formula  system  theory  zero-phonon line (ZPL) for electron capture at q = -1 [eV]  reorganisation energy λ for electron capture by a centre of charge -1 [eV]  mean phonon energy ħω for electron capture at q = -1 [meV]  lower bound to the Huang-Rhys S factor for electron capture at a centre in charge state -1  classical CC-diagram barrier to nonradiative electron trapping by a defect of charge -1 [eV]  emission peak energy for radiative electron capture in charge state -1 [eV]
beta-trisilicon tetranitride  Ba replacing Si  HSE06 hybrid DFT  3.54  0.95  99  9.7  1.75  2.59